Computed values

1. bixbyite In2O3 in Ia-3, interstitial N, charge 0, spin 1/2, about C1 symmetry, nucleus: In with 5 O at 2.11 to 2.21 Å and 1 N at 2.40 Å, 2.4 Å from the atom with the most spin: HSE06 (remark: the sign means little, as η is near 1) indium-115 quadrupole coupling constant eQV_zz/h 99.0 MHz, quadrupole asymmetry parameter 0.93
2. InGaZnO4 in P2/m, N on O's site next to a vacancy of In, Ga and Zn ordered in rows, charge 0, spin 1, on the In site with 6 O at a mean 2.19 Å and the O site with 1 Ga and 3 In at a mean 2.15 Å, about C1 symmetry, nucleus: In with 5 O at 2.09 to 2.26 Å and 1 N at 2.45 Å, 2.45 Å from the atom with the most spin: DD-PBE0 on HSE06 geometries indium-115 quadrupole coupling constant eQV_zz/h 216 MHz, spin density integrated over the atom's Voronoi cell 0.034 electrons